Simulation summary

[r2SCAN+rVV10] ZrSSe monolayer (Se-Zr-S from the bottom) on ZrS2, the upper layer displaced by 1/6 of the long diagonal of the cell relative to AbC CbA stacking, site labels read bottom to top with capitals for anions, layers strained to one common lattice, AbC AcB stacking at 1/3 (remark: not checked against measurements): E_tot − E_tot(AbC AcB stacking) = 39.52 meV per unit cell, vertical distance between the nearest atomic planes of adjacent layers = 3.406 Å, electrostatic potential of the top vacuum region relative to the bottom one = 84.4 mV
[optB86b-vdW] single-layer PtS2 capped with an oppositely oriented MgCl2 monolayer in the AbC BaC arrangement, site order bottom to top, uppercase = anion, coherently strained layers (remark: not checked against measurements): E_tot − E_tot(AbC AcB stacking) = 1.94 meV per unit cell, vertical distance between the nearest atomic planes of adjacent layers = 3.092 Å, electrostatic potential of the top vacuum region relative to the bottom one = 156.5 mV, interlayer shear mode of rigid layers = 18.1 cm^-1, interlayer breathing mode of rigid layers = 37.2 cm^-1
[r2SCAN+rVV10] SnSSe monolayer (S-Sn-Se from the bottom) on PtSe2, the upper layer displaced by 7/12 of the long diagonal of the cell relative to AbC CbA stacking, site labels read bottom to top with capitals for anions, layers strained to one common lattice, AbC AcB stacking at 1/3 (remark: not checked against measurements): E_tot − E_tot(AbC AcB stacking) = 0.52 meV per unit cell, vertical distance between the nearest atomic planes of adjacent layers = 3.108 Å, electrostatic potential of the top vacuum region relative to the bottom one = 275.2 mV
[HSE06-D3(BJ) on r2SCAN+rVV10 geometries] HfSSe (S-Hf-Se from the bottom) on HfSe2 bilayer with the top layer displaced halfway from the AbC AcB toward the AbC BaC stacking, site order bottom to top, uppercase = anion, coherently strained layers (remark: not checked against measurements; sensitive to the layer spacing, which this method didn't relax): E_tot − E_tot(AbC AcB stacking) = 19.58 meV per unit cell
[DFT (LDA)] ZrS2-supported PtSSe layer (Se-Pt-S bottom to top) in AbC CbA registry, site order bottom to top, uppercase = anion, coherently strained layers (remark: not checked against measurements): E_tot − E_tot(AbC AcB stacking) = 71.87 meV per unit cell, vertical distance between the nearest atomic planes of adjacent layers = 3.447 Å, electrostatic potential of the top vacuum region relative to the bottom one = -335.5 mV
[optB86b-vdW] HfS2-supported PtSSe layer (Se-Pt-S bottom to top) in AbC CbA registry, site order bottom to top, uppercase = anion, coherently strained layers (remark: not checked against measurements; sensitive to the choice of valence shells): E_tot − E_tot(AbC AcB stacking) = 73.60 meV per unit cell, vertical distance between the nearest atomic planes of adjacent layers = 3.596 Å
[HSE06-D3(BJ) on r2SCAN+rVV10 geometries] bilayer of BiTeBr (Te-Bi-Br from the bottom) in AbC CbA stacking, bottom-up stacking notation, uppercase anions (remark: not checked against measurements; sensitive to the layer spacing, which this method didn't relax): E_tot − E_tot(AbC AcB stacking) = 133.57 meV per unit cell